- InAlBP3 in Cm, +1.2% uniaxial strain parallel to [010]: WC energy relative to the unstrained structure 1.019 meV atom⁻¹, uniaxial stress (tension positive) 1.581 GPa